formula, space group, case, functional, remark, result, observed
α-CsCl, -, +0.5% (001) biaxial strain, DFT (LDA), -, static k value 7, unstrained CsCl (Pm-3m): static permittivity = 6.95
MgNiO2, R-3m, +2.4% biaxial strain in the (0001) plane, mBJ, -, net magnetization 0.0 μ_B/atom, -
Hf₆S₁₀TeSe, -, "free-standing 2D crystal, isotropic in-plane strain of +3%", PW91, -, conduction band minimum below the vacuum level 5.1 eV, -
YCd₄PO₄, "P4/mmm, #123", -, DFT-PBE, -, calculated density 6.214 g/cm3; average distance from each atom to its closest neighbor 2.344 Å; cell parameter a 4.658 Å; c-axis lattice parameter 7.804 Å; mean P-site bond distance (CN = 8) 2.816 Å, -
delta-HfN, -, under uniaxial strain of -2% in the [001] direction, RPBE, without LO-TO splitting, maximum zone-center phonon frequency (no LO-TO splitting) 539 cm^-1, -
ScB₃N₄, "Pmm2, #25", -, rev-vdW-DF2, -, calculated density 2.609 g/cm3; average distance from each atom to its closest neighbor 1.523 Å; cell parameter a 2.663 Å; b lattice parameter 6.241 Å; c-axis lattice parameter 5.110 Å; mean Sc-site bond distance (CN = 3) 1.850 Å, -
Dy₂MnFe₄Ge₈, "P3̄m1, #164", -, DFT-PBE, -, average volume per atom 16 Å³/atom, -
ordered Ge₁.₅Si₁.₅N₄, "Pm, #6", "(010) in-plane biaxial strain of +2%, no out-of-plane cell relaxation", PBE+D3, -, effective mass of electrons 0.39 m0, -
RbFeH₄, "P4/mmm, #123", -, DFT-r2SCAN, not the ground state, "near-Fermi-level density of states (DOS, window half-width ≈ 0.4 eV) 0.568 states/eV per atom; maximum local spin moment 1.639 μB", -
Li2LaBiS4, C2/m, -, GW (G0W0@PBEsol), -, "computed direct gap E_g,dir 3.128 eV", -
BaSrZrSnO₆, "F4̄3m, #216", -, DFT-PBE, -, computed bandgap 4.4 eV, -
ordered InSe₀.₅S₀.₅, -, "free-standing 2D crystal, isotropic in-plane strain of +1.2%", DFT-PBEsol, -, lowest optical phonon frequency at Γ (imaginary shown as negative) 39.57 cm^-1, -
ordered WSe₀.₂₅Te₁.₇₅, "Pm, #6", +4.5% (001) biaxial strain, r2SCAN+D3(BJ), -, maximum distance from W to its first-shell neighbors 2.998 Å; ε_zz (z normal to the (001) plane) -5.516 %, -
Ge₂InSbTe₅, "P3m1, #156", -, rVV10, -, "near-Fermi-level density of states (DOS, window half-width ≈ 0.2 eV) 0.336 states/eV per atom", -
B2 PdMn, -, -, DFT-PBEsol, not the ground state, calculated density 9.269 g/cm3; average distance from each atom to its closest neighbor 2.658 Å; cell parameter a 3.069 Å; mean Pd-site bond distance (CN = 8) 2.658 Å, "a = 3.16 Å (β, CsCl type, approximate)"
Sr₂TiNbO₆, "I4/m, #87", +3% (001) biaxial strain, AM05, -, "near-Fermi-level density of states (DOS, window half-width ≈ 0.2 eV) 0.217 states/eV per atom; E(ε) − E(0) 23.58 meV atom⁻¹; average in-plane normal stress (+ tensile, − compressive) 9.778 GPa", -
VN, "P6₃mc, #186", -, DFT-PBE, -, "near-Fermi-level density of states (DOS, window half-width ≈ 0.2 eV) 0.506 states/eV per atom; average band velocity magnitude at E_F 2.179 10⁵ m/s; relative total energy (P63/mmc phase taken as zero) 284.8 meV atom⁻¹", -
La2YAlO6, P4/mmm, -, DFT-PBEsol, -, E_f -3.1 eV atom⁻¹, -
TaNbSe5, Cmcm, at 2 GPa, DFT-r2SCAN, -, cell parameter a 9.607 Å; b lattice parameter 11.42 Å; c-axis lattice parameter 9.621 Å; calculated density 4.208 g/cm3; average distance from each atom to its closest neighbor 2.409 Å; shortest center-to-vertex distance in the Nb coordination polyhedron 2.364 Å, -
MgCuZn, Imma, -1.6% biaxial strain in the (001) plane, DFT-PBEsol, -, cell parameter a 4.914 Å; b lattice parameter 4.959 Å; c-axis lattice parameter 7.107 Å; calculated density 5.877 g/cm3; average distance from each atom to its closest neighbor 2.611 Å; shortest center-to-vertex distance in the Mg coordination polyhedron 2.896 Å, -
Sn3GeO8, Immm, -, DFT-PBEsol, -, hole eff. mass (directional harmonic avg.) 1.371 m0, -
GaS, -, free-standing 2D crystal, HSE06@PBE, -, E_vac − E_VBM 6.8 eV, -
ZnCl₂, "R3̄m, #166", pressurized to 0.5 GPa, HSE06@PBE, -, "computed direct gap E_g,dir 5.776 eV", -
ordered Ge₀.₇₅Si₁.₂₅C, "Pm, #6", pressurized to 5 GPa, DFT (LDA), -, average volume per atom 13 Å³/atom, -